Within r²SCAN, CaReO$_{3}$ in P-1 is found to have a maximum local magnetic moment of 0.85 Bohr magnetons, a magnetisation μ$_{0M}$ of 0.00 T and an energy of the lowest non-ferromagnetic order relative to the ferromagnetic state of -99 meV per magnetic atom.

Within r²SCAN, TaCrGe in P4/nmm is found to have a maximum local magnetic moment of 2.69 Bohr magnetons, a magnetisation μ$_{0M}$ of 0.00 T, a spin polarization ratio at the Fermi energy (absolute value) of 0.0 % and an energy of the lowest non-ferromagnetic order relative to the ferromagnetic state of -341 meV per magnetic atom.